Calculated properties

The initial uptake of tetrakis(dimethylamido)hafnium after the inhibitor butylphosphonic acid (100 Pa; a full layer wherever it stays) on bare Mo(110) vs. a-HfO2 (6.7 OH/nm²) (p_precursor = 10 Pa) was studied in transition-state theory on r2SCAN+rVV10 (no better than guessing on published processes) (remark: this method missed its lab check on sticking probabilities; first steps on ideal surfaces, not a film's selectivity; one patch of a glass that a learned potential made; this approach missed its lab check on selectivity; uptake on HfO2 is rough; uptake on Mo(110) may be too low), where its base-10 logarithm of the uptake rate on Mo(110) relative to HfO2 at 150 °C equals -61.2, its base-10 logarithm of the uptake rate on Mo(110) relative to HfO2 at 250 °C equals -49.2 and its base-10 logarithm of the uptake rate on Mo(110) relative to HfO2 at 350 °C equals -41.1.